DFT results

## SiO2 (space group Fd-3m), +1.2% uniaxial strain along [111]
PBEsol results
wavenumber of the lowest-lying optical phonon at the Brillouin zone centre (negative if imaginary): -89.05 cm-1

## monoclinic SnSi3C2Ge2 (space group Pm)
r²SCAN results
shortest Ge–neighbor distance in the first coordination shell: 2.374 angstrom